Simulation summary

Task: estimate the r²SCAN result for Ba1 In2 La2 S7 in Pbam.
Answer: b 12.504 Å and lattice constant c 4.088 Å